| Formula | Space group | System | Theory | Remark | Result |
|---|---|---|---|---|---|
| Pbcn ZrO2 (011) slab in vacuum (7 cation layers) | - | bare slab, Miller indices for a 5.0 × 5.6 × 5.2 Å cell | r2SCAN+rVV10 | not checked against measurements; the Pbcn crystal isn't quite a minimum; it may have no barrier to the lower form; only metastable | separation of cation layers 1 and 2 (layer 1 outermost, mean of the two faces) 1.857 Å; separation of cation layers 2 and 3 (layer 1 outermost, mean of the two faces) 1.623 Å |
| clean (110) face of GaSb | - | reaction PH2C(CH3)3(g) → PHC(CH3)3* + H* (dissociative adsorption; PHC(CH3)3 goes to the Ga atom and H to the Sb atom) at two bonded surface atoms (bare Ga and bare Sb), lateral cell area of 1.58 nm² | HSE06-D3(BJ)//r2SCAN+rVV10 | r2SCAN+rVV10 missed its lab check on barriers | activation energy with respect to the adsorbed reactant 1.64 eV; transition-state energy relative to the separated reactants 0.22 eV; activation energy for the back reaction 0.72 eV |
| pristine Ru(0001) | - | band of the W-F stretch of F bonded to Ru and W (the higher in wavenumber of 2 such; one mode per cell) at the reacting site before the step WF5* → WF4* + F* (earlier: WF6 dissociates at its bond to F), A_cell = 1.0 nm² | r2SCAN+rVV10 | such values missed their lab check in r2SCAN+rVV10 | harmonic vibrational frequency 437 cm⁻¹ |
| low-cristobalite SiO2(101) carrying 4.9 single (Q³) SiOH groups per 100 Å² | - | reaction O-H* + SiH3(NEt2) → O-SiH3* + HNEt2 (first ligand exchange), lateral cell size 1.63 nm² | transition-state theory on HSE06-D3(BJ)//r2SCAN+rVV10 with a ωB97M-V cluster correction | r2SCAN+rVV10 missed its lab check on barriers | base-10 logarithm of the forward reaction rate constant (s⁻¹) from the adsorbed complex at 100 °C 7.5; base-10 logarithm of the forward reaction rate constant (s⁻¹) from the adsorbed complex at 200 °C 8.4; base-10 logarithm of the forward reaction rate constant (s⁻¹) from the adsorbed complex at 300 °C 9.0; base-10 logarithm of the forward reaction rate constant (s⁻¹) from the adsorbed complex at 400 °C 9.4 |
| intermediate of the gas-phase ligand exchange Si(CH3)3(N(CH3)2) + SiCl(CH3)3 → SiCl(CH3)2(N(CH3)2) + Si(CH3)4 | - | singlet, whose only reacting bonds are the old Si-C and the new Si-C | ωB97X-D3(BJ) | - | silicon–carbon distance for the bond that the reaction forms 1.95 Å; Mayer bond order of the new Si–C bond made by the reaction 0.86 |
| monoclinic HfO2 | P21/c | Ag on Hf's site, charge +2, spin 1/2, about C1 symmetry, nucleus: O with 3 Hf at 2.15 to 2.21 Å, with the most spin | DD-PBE0 on HSE06 geometries | - | Fermi contact hyperfine coupling a_iso of ¹⁷O -45.6 MHz; ¹⁷O dipolar hyperfine coupling T (A∥ = a_iso + 2T) -117 MHz; ¹⁷O nuclear quadrupole coupling e²Qq/h -12.6 MHz; N↑ − N↓ in the atom's Voronoi cell 0.760 electrons |
| a-GaZnO (Ga:Zn = 2:1) | - | O atom (bonded to 2 Ga and 2 Zn; 2.92 Å from the defect) at an O vacancy (charge +2; the missing O was bonded to 2 Ga and 1 Zn; nearest metals Zn at 2.2 Å, Ga at 2.9 Å, Ga at 3.4 Å, Ga at 3.4 Å and Zn at 3.4 Å) | r²SCAN | such values missed their lab check; a learned potential made the glass; includes a lasting rearrangement of the glass | ¹⁷O quadrupole coupling C_Q (eQV_zz/h) 2.86 MHz; EFG asymmetry parameter η 0.68 |
| dissociation of adsorbed O2 into 2 adsorbed O on Ir(211) precovered with 1.6 MeCp per nm² | - | lateral cell area: 1.82 nm² | optB88-vdW//rev-vdW-DF2 | not checked against measurements; an adsorbed state may be short-lived | reaction energy at infinite separation of the adsorbed species -2.64 eV |